Computed values

formula & symmetry & experimental value & functional & formation energy [eV/atom] \\
\hline
MgIrPdGa & F4̄3m, No. 216 & - & r2SCAN meta-GGA & -0.6 \\
NbMnSi & Pnma, No. 62 & - & r2SCAN meta-GGA & -0.6 \\
ordered AgTa₀.₅Nb₀.₅S₂ & P6̄m2, No. 187 & - & r2SCAN meta-GGA & -0.9 \\
Li₂TiSiO₅ & P4/nmm, No. 129 & - & r2SCAN+U & -3.0 \\
MgVF₆ & P1̄, No. 2 & - & r2SCAN+U & -3.3 \\
Li₂FeO₄ & R3̄, No. 148 & - & r2SCAN+U & -1.4 \\
GdRe₄GeSi & P2/m, No. 10 & - & r2SCAN meta-GGA & -0.4 \\
RbOH·2H₂O & I4mm, No. 107 & RbOH(H2O)2 (phase not stated): formation enthalpy = -250.8 kcal/mol, or -1.208 eV/atom (298 K) & DFT (PBEsol) & -1.2 \\
CsCo₂O₄ & I4̄, No. 82 & - & r2SCAN+U & -1.2 \\
NaClO₂ & C2/c, No. 15 & formation enthalpy = -307.02 kJ/mol (298 K) & DFT (PBE) & -0.6 \\
Ac₂FeAlO₆ & Fm3̄m, No. 225 & - & r2SCAN+U & -3.3 \\
KZr₃Sb₅ & P6/mmm, No. 191 & - & r2SCAN meta-GGA & -0.5 \\